DFT results

Calculations on an O adatom on W(100) with DFT (PBEsol) (remark: the same calculation in r2SCAN+rVV10 missed its lab check on barriers) yield a lowest hopping diffusion barrier of 0.704 eV and an adatom migration barrier for hopping in the second most favourable direction of 0.715 eV.

Calculations on EtOH adsorbed on GaN(10-10), with one F on each top Ga and one H on each top N (coverage 1.01 per nm², intact) with r2SCAN+rVV10 (remark: not checked against measurements) yield an electronic adsorption energy ΔE<sub>ads</sub>, exothermic negative of -0.92 eV.

Calculations on a hafnium atom occupying a zirconium lattice site paired with a carbon atom occupying an oxygen lattice site in monoclinic zirconium(IV) oxide in P2<sub>1</sub>/c, monoclinic (q = -1, S = 1/2, 4-fold coordinated O site with a mean Zr–O distance of 2.21 Å, approximate C1 symmetry) with HSE06 hybrid DFT (remark: this charge is never the stable one) yield a net unpaired spin on all carbon atoms combined of 0.69 electrons, a net unpaired spin on all hafnium atoms combined of 0.00 electrons, a net unpaired spin on all oxygen atoms combined of 0.17 electrons and a net unpaired spin on all zirconium atoms combined of 0.13 electrons.

Calculations on the band of the S-H stretch of weakly hydrogen-bonded SH bonded to Mo (one mode per cell) at the reacting site after the step O-MoOCl3* + H2S → O-MoOCl2(SH)* + HCl (earlier: MoOCl4 binds at O-H and loses Cl as HCl) on α-cristobalite SiO2(101) with 4.9 single silanols per nm² (1.6 nm² cell) with rev-vdW-DF2 (remark: such values missed their lab check in r2SCAN+rVV10; the product may have lower forms) yield a harmonic wavenumber of 2525 cm^-1.

Calculations on an As atom (bonded to 1 Ga at 2.45 Å, 1 Al at 2.66 Å and 1 In at 2.67 Å; 1.6 Å from the defect's centre; 0.7 Å into the In0.5Ga0.5As from the interface) at an As dangling bond (backed by one Al, one Ga and one In) with added F (charge -1; spin moment 1 μB; 0.3 Å into the In0.5Ga0.5As from the interface) in a stack of Al2O3 on As-terminated In0.5Ga0.5As(001) with PBEsol ΔSCF on HSE06 geometries (remark: atoms' shifts narrowly missed their lab check; one small model of the interface; the alloy is an ordered stand-in; the mean of any spin-split line; the passivant doesn't stay bonded at the defect; the defect has rebonded away from its first site) yield a ΔE<sub>B</sub>(As 3d) relative to the same atom in the defect-free system of -1.31 eV.

Calculations on S on the Co site at the CSL interface between Si-terminated CoSi<sub>2</sub>(111) and Ru(0001) (replacing the most compressed Co, coverage one solute atom per 0.86 nm², 7:13 matching of surface cells, rotation 5.2°, Ru strain 2% and 2%) with r2SCAN meta-GGA (remark: not checked against measurements; an idealized interface, with no sites tried inside the Ru) yield an energy of the segregated solute minus that of the solute on a substitutional site in bulk CoSi<sub>2</sub> of 0.35 eV.

With r2SCAN molecular dynamics, we obtain for one impact of a neutral 25 eV Ar atom on clean monoclinic HfO<sub>2</sub>(-111) surface (incidence angle 30° to the normal, impact parameters 1.97 Å (O, 1.0 Å below the top) and 0.48 Å (Hf, 1.5 Å below the top), 0 K) (remark: one trajectory, not a mean) a maximum depth d<sub>max</sub> of Ar below the topmost host atom (negative above it) of -0.08 Å, a nearest approach of the impinging particle to any hafnium atom of 1.62 Å, a nearest approach of the impinging particle to any oxygen atom of 2.10 Å, a maximum O recoil energy in the slab of 0.96 eV and a maximum Hf recoil energy in the slab of 7.94 eV.

With ωB97M-V/SMD//B3LYP-D4, we obtain for the aqueous cleavage of the Si-N bond of Si(NH2)F2-NHSiH3 (a cluster model of silicon nitride) by H3PO4 with H3O⁺ (3 further explicit waters, etchant at 1 mol/L, its parts already together, associative path) (remark: this method missed its lab check) a ΔG for forming the fourth intermediate, an adduct, from the isolated reactants at 25 °C of -74.3 kJ/mol, a Gibbs energy change from the separated reactants to the fifth transition state (Si–N bond rupture) at 25 °C of -21.8 kJ/mol and a G(product complex) − G(separated reactants) at 25 °C of -87.2 kJ/mol.